Computed values

LAK ΔSCF on r2SCAN geometries predicts that a hydroxyl's O at interstitial H (charge +1) in amorphous indium-gallium oxide (1:1 In:Ga) (remark: a learned potential made the glass; some sites include a lasting rearrangement of the glass) has a scatter (1σ) of the core-level O 1s binding-energy shift (over 32 sites) of 0.37 eV.
HSE06 ΔSCF on r2SCAN geometries predicts that the O atom (of those within 4 Å) whose 1s level changes most at an O vacancy (charge +2) in amorphous indium-gallium oxide (1:2 In:Ga) (remark: not checked against measurements; a learned potential made the glass; some sites include a lasting rearrangement of the glass) has a scatter (1σ) of the core-level O 1s binding-energy shift (over 37 sites) of 0.43 eV.
r2SCAN ΔSCF gives the O atom (of those within 4 Å) whose 1s level changes most at an O vacancy holding one H (charge -1; with two electrons trapped on metals) in glassy In2O3 (remark: not checked against measurements; a learned potential made the glass; most sites may ionize in a larger cell; some sites aren't minima in HSE06; some sites include a lasting rearrangement of the glass; most sites are probably less stable than at charge +1) a scatter (1σ) of the core-level O 1s binding-energy shift (over 9 sites) of 0.43 eV.
r2SCAN ΔSCF gives a hydroxyl's O at interstitial H (charge -1; with two electrons trapped on metals) in amorphous In-Ga-Zn oxide (In:Ga:Zn = 3:1:2) (remark: a learned potential made the glass; most sites may ionize in a larger cell; some sites aren't minima in HSE06; some sites include a lasting rearrangement of the glass; most sites are probably less stable than at charge +1) a scatter (1σ) of the core-level O 1s binding-energy shift (over 28 sites) of 0.45 eV.